First-principles data

## β-gallium oxide [No. 12], H–Ti complex (H_i–Ti_Ga), charge +1, spin 1/2, on the Ga site with 6 O at a mean 2.00 Å, about C1 symmetry, nucleus: Ti with 6 O at 1.95 to 2.21 Å, part of the defect and with the most spin
PBEsol on HSE06 geometries results
remark: transition-metal guests' couplings missed their lab check; much of the isotropic part may be the PAW potential's error; the orbital term is left out, and may be large
isotropic part of the ⁴⁷Ti hyperfine tensor: 27.7 MHz

## hafnon (hafnium silicate), Ti–Al complex (Ti_Hf–Al_Si), charge +2, spin 3/2, about C1 symmetry, nucleus: Ti with 7 O at 1.93 to 2.30 Å, part of the defect, 4.64 Å from the atom with the most spin
HSE06 hybrid DFT results
remark: transition-metal guests' couplings missed their lab check; much of the isotropic part may be the PAW potential's error; the orbital term is left out, and may be large
isotropic part of the ⁴⁷Ti hyperfine tensor: 1.53 MHz

## tetragonal strontium titanate, Zn incorporated on the Ti sublattice (Zn_Ti), charge -1, spin 1/2, about C1 symmetry, nucleus: Ti with 6 O at 1.86 to 2.04 Å, 1.96 Å from the atom with the most spin
HSE06 hybrid DFT results
remark: this charge is never the stable one; some of the distortion may be the host's own
isotropic part of the ⁴⁷Ti hyperfine tensor: 4.41 MHz
⁴⁷Ti anisotropic hyperfine coupling b (A∥ = a + 2b): 0.21 MHz
quadrupole coupling constant eQV_zz/h for titanium-47: 22.0 MHz
quadrupolar asymmetry parameter η_Q: 0.59
spin-up minus spin-down electron count in the atom's Voronoi cell: -0.036 electrons
N_s↑ − N_s↓ in the atom's PAW sphere: -0.002 electrons

## m-hafnium oxide, Ti–Mg complex (Ti_Hf–Mg_Hf), charge -1, spin 1/2, about C1 symmetry, nucleus: Ti with 7 O at 1.78 to 2.40 Å, part of the defect, 4.2 Å from the atom with the most spin
HSE06 hybrid DFT results
remark: transition-metal guests' couplings missed their lab check; this charge is never the stable one
isotropic part of the ⁴⁷Ti hyperfine tensor: -0.04 MHz
⁴⁷Ti anisotropic hyperfine coupling b (A∥ = a + 2b): -0.05 MHz

## magnesium oxide, vacancy–Ti complex (V_Mg–Ti_Mg), charge +2, spin 1, about C2v symmetry, nucleus: Ti with 6 O at 1.88 to 2.10 Å, part of the defect, 4.58 Å from the atom with the most spin
DD-PBE0 on HSE06 geometries results
remark: transition-metal guests' couplings missed their lab check; HSE06, which gave the structure, may spread the hole too far
isotropic part of the ⁴⁷Ti hyperfine tensor: -0.04 MHz
⁴⁷Ti anisotropic hyperfine coupling b (A∥ = a + 2b): -0.03 MHz

## rutile titanium dioxide, Ni incorporated on the Ti sublattice (Ni_Ti), charge -2, spin 1, about D2h symmetry, nucleus: Ti with 6 O at 1.87 to 2.01 Å, 2.9 Å from the atom with the most spin, mean of 2 alike
PBEsol on HSE06 geometries results
remark: hardly checked against measurements for such a metal
isotropic part of the ⁴⁷Ti hyperfine tensor: 0.45 MHz
⁴⁷Ti anisotropic hyperfine coupling b (A∥ = a + 2b): -0.15 MHz

## wurtzite AlN [P63mc], Ga on Al's site next to Ti on Al's site, charge 0, spin 1/2, about C1 symmetry, nucleus: Ti with 4 N at 1.96 to 2.05 Å, part of the defect and with the most spin
r2SCAN on HSE06 geometries results
remark: transition-metal guests' couplings missed their lab check; much of the isotropic part may be the PAW potential's error; the orbital term is left out, and may be large; in a test radical the isotropic part was over 25% off the all-electron value
isotropic part of the ⁴⁷Ti hyperfine tensor: 22.0 MHz

## bixbyite In2O3 [Ia-3], Ti on In's site next to interstitial O, charge +2, spin 1/2, on the In site with 6 O at a mean 2.19 Å, about C1 symmetry, nucleus: Ti with 7 O at 1.91 to 2.13 Å, part of the defect, 2.13 Å from the atom with the most spin
r2SCAN on HSE06 geometries results
remark: transition-metal guests' couplings missed their lab check; in a test radical the isotropic part was over 25% off the all-electron value
isotropic part of the ⁴⁷Ti hyperfine tensor: 2.17 MHz
⁴⁷Ti anisotropic hyperfine coupling b (A∥ = a + 2b): 0.26 MHz

## 4H-SiC [P63mc], Ti on Si's site next to interstitial F, 4H polytype, charge 0, spin 1/2, on the quasi-cubic site of Si, about Cs symmetry, nucleus: Ti with 1 F at 1.87 Å, 4 C at 1.99 to 2.20 Å and 3 Si at 2.53 to 2.58 Å, part of the defect and with the most spin
HSE06 hybrid DFT results
remark: transition-metal guests' couplings missed their lab check; this charge is never the stable one; much of the isotropic part may be the PAW potential's error; the orbital term is left out, and may be large
isotropic part of the ⁴⁷Ti hyperfine tensor: 29.3 MHz

## gallium arsenide, Ti interstitial (Ti_i), charge +2, spin 1, about C3v symmetry, nucleus: Ti with 4 Ga at 2.66 to 2.71 Å and 6 As at 2.79 to 2.87 Å, part of the defect and with the most spin
r2SCAN on HSE06 geometries results
remark: transition-metal guests' couplings missed their lab check; much of the isotropic part may be the PAW potential's error; the orbital term is left out, and may be large; in a test radical the isotropic part was over 25% off the all-electron value
isotropic part of the ⁴⁷Ti hyperfine tensor: -0.23 MHz

## m-zirconia, Ti–Hf complex (Ti_Zr–Hf_Zr), charge -2, spin 1, about C1 symmetry, nucleus: Ti with 7 O at 2.15 to 2.34 Å, part of the defect and with the most spin
HSE06 hybrid DFT results
remark: transition-metal guests' couplings missed their lab check; much of the isotropic part may be the PAW potential's error; the orbital term is left out, and may be large
isotropic part of the ⁴⁷Ti hyperfine tensor: 39.8 MHz

## bixbyite yttrium oxide, Ti incorporated on the Y sublattice (Ti_Y), charge 0, spin 1/2, on the Y site with 6 O at a mean 2.28 Å, about S6 symmetry, nucleus: Ti with 6 O at 2.14 to 2.16 Å, part of the defect and with the most spin
r2SCAN on HSE06 geometries results
remark: transition-metal guests' couplings missed their lab check; much of the isotropic part may be the PAW potential's error; the orbital term is left out, and may be large; in a test radical the isotropic part was over 25% off the all-electron value
isotropic part of the ⁴⁷Ti hyperfine tensor: 7.45 MHz